First-principles data

Cs<sub>2</sub>AgPBr<sub>6</sub> [Fm-3m]
functional: r2SCAN+rVV10
net magnetic moment: 0.00 μB per atom

Ta<sub>2</sub>Co [I4/mcm]
functional: r2SCAN+rVV10
net magnetic moment: 0.00 μB per atom

CsYHgTe<sub>3</sub> [Cmcm]
functional: r2SCAN+rVV10
net magnetic moment: 0.00 μB per atom

SnP [I4mm]
functional: r2SCAN
net magnetic moment: 0.00 μB per atom